Simulation summary

Compound  Space group  System  Method  Remark  ¹⁸³W hyperfine tensor principal value of smallest magnitude [MHz]  Intermediate-magnitude principal value of A(¹⁸³W) [MHz]  Largest-magnitude principal value of the ¹⁸³W hyperfine tensor [MHz]
InGaZnO4  P2/m, no. 10  W_In, Ga and Zn ordered in rows, charge +2, spin 1/2, on the In site with 6 O at a mean 2.19 Å, about Ci symmetry, nucleus: W with 6 O at 1.92 to 2.04 Å, part of the defect and with the most spin  HSE06  transition-metal guests' couplings missed their lab check; sensitive to the k-mesh; much of the isotropic part may be the PAW potential's error; the PAW potential made test molecules' isotropic parts too large; the orbital term is left out, and may be large; the isotropic part lacks core polarization; in a test radical the isotropic part was over 25% off the all-electron value  -53.0  -68.9  -160
monoclinic HfO2  P21/c, no. 14  (W_Hf + Sr_Hf) complex, charge -2, spin 1, about C1 symmetry, nucleus: W with 7 O at 1.95 to 2.24 Å, part of the defect and with the most spin  HSE06  transition-metal guests' couplings missed their lab check; much of the isotropic part may be the PAW potential's error; the PAW potential made test molecules' isotropic parts too large; the orbital term is left out, and may be large; the isotropic part lacks core polarization; in a test radical the isotropic part was over 25% off the all-electron value  -158  -179  -198